Simulation summary

crystal; space group; functional; result
CmCl₅; P1̄; HSE06; computed band gap 4.41 eV
Ca₅In₂Sn intermetallic; I4/mcm; r2SCAN; "occupation n_5s per In atom 1.5; indium 5s band centre (filled states only, Fermi level at zero) -5.35 eV; occupation n_5p per In atom 3.3; indium 5p band centre (filled states only, Fermi level at zero) -1.28 eV; occupation n_5s per Sn atom 1.7; tin 5s band centre (filled states only, Fermi level at zero) -6.95 eV"
L12 PuPb₃; -; r2SCAN; "volume-normalized absorption cross section of a small nanosphere in water (400–700 nm) 12 μm²/μm³; volume-normalized absorption cross section of a small nanosphere in water (700–1350 nm) 2.7 μm²/μm³"
Nb₅Ga₂Sn intermetallic; Fmmm; r2SCAN; "absorptive part of the interband relative permittivity at 0.5 eV 69; absorptive part of the interband relative permittivity at 0.75 eV 42; absorptive part of the interband relative permittivity at 1 eV 36; absorptive part of the interband relative permittivity at 1.25 eV 30; absorptive part of the interband relative permittivity at 1.5 eV 28; absorptive part of the interband relative permittivity at 2 eV 23"
PtP₂Br₈; C2/m; HSE06; computed band gap 2.34 eV
MgMn₂Br₆ (magnesium manganese bromide); C2/m; r2SCAN+U+rVV10; average electron effective mass 2.00 m_0
CaYIr₄ intermetallic; F4̄3m; r2SCAN; "EFG Vzz (Ca) 0.00 ×10²¹ V/m²; EFG Vzz (Y) 0.00 ×10²¹ V/m²"
Cs₆HBr₂Cl₃; C2/m; r2SCAN with spin–orbit coupling; r2SCAN+SOC band gap 3.65 eV